First-principles data

CaRuSn, film, in (100) orientation,, approximately 9 Å thick, indexed in the ordered unit cell, with Sr on the outermost Ca sites | HISS | density of states within about 0.2 eV of the Fermi energy: 0.335 states/eV per atom